CIN (space group R3m, No. 160) was studied in HSE06+D3, where its C33 equals 80.75 GPa, its C44 equals 1.48 GPa and its Hill-averaged Poisson ratio equals 0.258.
MgZnGeSiAs4 (space group I-4, No. 82) was studied in PBEsol, where its mean atomic volume equals 23 A^3/atom.
NpSb2 (space group Cmce, No. 64) was studied in PBEsol, where its formation energy per atom equals -0.1 eV/atom.
MgCu2In2S5 (space group P1, No. 1) (P1 ordered phase) was studied in PBEsol, where its configurational energy (Cm ordering taken as zero) equals 17.64 meV per atom.